Computed values

According to r2SCAN on HSE06 geometries, interstitial Ni in α-Al2O3 (R-3c) (charge +3, spin 1/2, about Ci symmetry, nucleus: Al with 6 O at 1.82 to 2.06 Å, 3.72 Å from the atom with the most spin, mean of 2 alike) (remark: the isotropic part lacks core polarization) has an a_iso(²⁷Al) of 3.32 MHz and a ²⁷Al dipolar hyperfine coupling b (A_∥ = a_iso + 2b) of 0.98 MHz. According to DD-PBE0 on HSE06 geometries, the lithium–sulfur complex (Li_Al–S_N) in w-aluminium nitride (charge +2, spin 3/2, about C3v symmetry, nucleus: Al with 3 N at 1.85 to 1.86 Å and 1 S at 2.27 Å, 3.21 Å from the atom with the most spin, mean of 3 alike) (remark: the ground state is unsure; the isotropic part lacks core polarization) has an a_iso(²⁷Al) of 0.72 MHz and a ²⁷Al dipolar hyperfine coupling b (A_∥ = a_iso + 2b) of 0.57 MHz.